Computed values

formula	space group	method	energy of formation [eV/atom]
Sc2VPO8	I-4m2	SCAN+rVV10	-3.3
monoclinic Hf2ZrS2Se4	C2/m, no. 12	rVV10	-1.4